Calculated properties

## decomposition of surface-bound Mo(cyclo-C(CH₂CH₂)CHCHCHCH) to adsorbed Mo and adsorbed cyclo-C(CH₂CH₂)CHCHCHCH on molybdenum (110)
r2SCAN+rVV10//rev-vdW-DF2 results
remark: the same calculation in rev-vdW-DF2 missed its lab check; the barrier may be far too high, as the path may not begin at the reactant's lowest pose; DFT didn't follow the whole path
E_TS − E_IS, with the adsorbed reactant as initial state: 1.03 eV

## bond scission of adsorbed Al(CH₃)Br that gives Al(CH₃)* and Br* on tungsten (110)
rev-vdW-DF2 results
remark: this method missed its lab check; a bond is so stretched that an adsorbate may be little more than its pieces
E_TS − E_IS, with the adsorbed reactant as initial state: 0.03 eV

## surface reaction SiH₂Br(ads) → SiH₂(ads) + Br(ads) on C49-TiSi₂(021) with Si termination (lattice parameters a < c < b)
RPBE//rev-vdW-DF2 results
E_TS − E_IS, with the adsorbed reactant as initial state: 0.63 eV

## elementary step Ti(HN(CH₃)₂)(NH)* → Ti(NH)* + HN(CH₃)₂* over N–Ti-terminated TiN(100)
rev-vdW-DF2 results
remark: this method missed its lab check
E_TS − E_IS, with the adsorbed reactant as initial state: 0.95 eV

## carbon-depositing step CCHC* → CHC* + C* on the (111) face of rhodium
rev-vdW-DF2 results
remark: this method missed its lab check
E_TS − E_IS, with the adsorbed reactant as initial state: 1.13 eV

## the reaction Ru(CH2CHCHCH2)(PhEt)* → Ru(cyclo[C(CHCH3)CHCHCHCHCH])(CH2CHCHCH2)* + H* on Ru(0001) precovered with 1.3 PhEt per nm², 1.59 nm² cell, PhEt: ethylbenzene
RPBE//rev-vdW-DF2 results
remark: the reactant is unbound in this method, so this means little
E_TS − E_IS, with the adsorbed reactant as initial state: 0.71 eV

## dissociation of adsorbed CH₂CCCHCHC into adsorbed CHCCCHCHC and H on the Al/Ir-terminated IrAl(110) surface
r2SCAN+rVV10//rev-vdW-DF2 results
remark: the same calculation in rev-vdW-DF2 missed its lab check
E_TS − E_IS, with the adsorbed reactant as initial state: 1.28 eV

## the reaction (CH3)3CNH2* → CH3C(CH2)(CH3)NH2* + H* on Mo/N-terminated β-Mo2N(001)
RPBE//rev-vdW-DF2 results
E_TS − E_IS, with the adsorbed reactant as initial state: 0.89 eV
transition-state level on the energy profile, with the gas-phase reactant as zero: 0.43 eV

## dissociation of adsorbed SiO into adsorbed O and Si on Si-terminated tetragonal WSi₂(112)
RPBE//rev-vdW-DF2 results
E_TS − E_IS, with the adsorbed reactant as initial state: 0.46 eV
transition-state level on the energy profile, with the gas-phase reactant as zero: -1.51 eV

## reaction Ir(MeCp)(chd)* → Ir(cyclo[C(CH2)CHCHCHCH])(chd)* + H* on Ir(111) precovered with 5.0 O per nm², 1.61 nm² cell, chd: 1,3-cyclohexadiene
optB88-vdW//rev-vdW-DF2 results
remark: the same calculation in rev-vdW-DF2 missed its lab check on clean surfaces' barriers
E_TS − E_IS, with the adsorbed reactant as initial state: 0.93 eV
ΔΔE_TS (covered − clean, each vs. gas phase): -0.04 eV

## CH₃NHCH₂* → CH₃NHCH* + H* on the Si-terminated CoSi₂(111) surface
optB88-vdW//rev-vdW-DF2 results
remark: the same calculation in rev-vdW-DF2 missed its lab check
E_TS − E_IS, with the adsorbed reactant as initial state: 0.58 eV

## decomposition of adsorbed CH₃N(C)CH₂ to adsorbed CH₃NC and adsorbed CH₂ on Al/Co-terminated CoAl(110)
r2SCAN+rVV10//rev-vdW-DF2 results
remark: the same calculation in rev-vdW-DF2 missed its lab check; the energy of spin polarization is rev-vdW-DF2's; the program warned about an electronic state; the slab's lower magnetic state isn't used
E_TS − E_IS, with the adsorbed reactant as initial state: 0.94 eV

## AlHCl* → AlH* + Cl* on the Al-terminated θ-CuAl₂(001) surface
optB88-vdW//rev-vdW-DF2 results
remark: the same calculation in rev-vdW-DF2 missed its lab check
E_TS − E_IS, with the adsorbed reactant as initial state: 0.47 eV

## MoCl(a) → Mo(a) + Cl(a) step on a hexagonal MoSi₂(10-11) slab terminated by Si
r2SCAN+rVV10//rev-vdW-DF2 results
remark: the same calculation in rev-vdW-DF2 missed its lab check
E_TS − E_IS, with the adsorbed reactant as initial state: 1.35 eV

## the reaction CH2OH* → CHOH* + H* on Al-terminated RuAl(100)
optB88-vdW//rev-vdW-DF2 results
remark: the same calculation in rev-vdW-DF2 missed its lab check
E_TS − E_IS, with the adsorbed reactant as initial state: 2.02 eV

## the reaction Ni(CH2CHCH2)2* → Ni(CH2CHCH2)* + CH2CHCH2* on Ni(111)
optB88-vdW//rev-vdW-DF2 results
remark: the same calculation in rev-vdW-DF2 missed its lab check; close to its periodic image, so may depend on the cell's size; it probably has a faster way to split; DFT didn't follow the whole path
E_TS − E_IS, with the adsorbed reactant as initial state: 0.27 eV
transition-state level on the energy profile, with the gas-phase reactant as zero: -1.67 eV